DFT results

Compound; Space group; Case; Theory; Calculated band-gap energy [eV]; measured
monoclinic In2Al3N5; #12; +2% biaxial strain in the (001) plane; evGW@r2SCAN; 3.2; -
tetragonal Cu3AlS4; #121; -; OFR2; 0.0; -
Be5STe4; Imm2; -; Hartree-Fock; 7.7; -
orthorhombic IrNi3Ge2Si2; #38; -; DFT-PBEsol; 0.0; -
cubic hafnium silicate; #216; +2.4% uniaxial strain along [110]; DD-RSH-CAM; 9.5; unstrained HfSiO4 (amorphous): band gap = 6.0 eV
InGa7Te2Se6; P3m1; +1.6% biaxial strain in the (0001) plane; HSE06+D3; 0.8; -
monoclinic MgZnS2; #9; -; HSEsol; 3.7; -
triclinic C4H12F4O2Se2Sn2; #2; at 1 GPa; HSE06+D3(BJ); 4.7; -
trigonal Si3C2Sn; #156; at 8 GPa; DFT-HSE06; 0.0; -
tetragonal Zr5Te4; #87; -3% biaxial strain in the (001) plane; DFT-r2SCAN; 0.0; -
hexagonal ZrFe6Ge4Si2; #191; -; PBEsol+DMFT; 0.0; -
CuAgAl2Te4; P1; +3% biaxial strain in the (001) plane, other dimensions held; DFT-HSE06; 0.7; -
orthorhombic Ti3WCo2Ge3; #38; -; DFT-HSE06; 0.0; -
GaAsO4; P21/c; -; DFT-HSE06; 3.1; -
InWN3; Pmc21; +2% biaxial strain in the (001) plane; AK13; 1.5; -
monoclinic VPtGe; #11; -; PBEsol+DMFT; 0.0; -
trigonal MgCoZn4O6; #143; -; PBEsol+DMFT; 2.3; -
trigonal Ga5Al3Se7S; #156; at 0.5 GPa; DFT (LDA); 0.8; -
tetragonal potassium hexafluorotantalate; #132; -; PBEsol+U; 6.5; -
VFe2Pt2; C2/m; +2% uniaxial strain along [010]; PBEsol+DMFT; 0.0; -
orthorhombic Cd2GeSe4; #39; -; DFT (LDA); 0.0; -
rhombohedral Na2AgTlF6; #146; at 5 GPa; SG4; 1.0; -
orthorhombic In2BSbAs2; #44; +1% uniaxial strain along [100], other dimensions held; DFT (LDA); 0.0; -
FePtF6; P-31c; spins ferromagnetic; rev-vdW-DF2; 0.0; -
rhombohedral Au4B; #166; -2.4% biaxial strain in the (0001) plane; DFT-PBEsol; 0.0; -
orthorhombic In2B2N3Sb; #44; -; DFT-HSE06; 0.0; -
C14H4Te12; P21; -; rVV10; 0.5; -
rhombohedral AgAu3In4O8; #166; -; evGW@r2SCAN; 1.7; -
CaAuGa6; P4/mmm; -; DFT-HSE06; 0.0; -
rhombohedral In2Ga4AlP7; #160; at 4.5 GPa; DFT-HSE06; 1.9; -
MnPtTe; R3m; -; SOGGA; 0.0; -
cinnabar-type mercury selenide; #154; +3.6% shear strain between [11-20] and [1-100]; DD-r2SCANH; 1.4; unstrained HgSe (F-43m): band gap = 0.0 eV (zero-gap material)